First-principles data

Within PBEsol, SrPdPt2O6 (#65) is found to have a volume per atom of 12.2 Å³ per atom.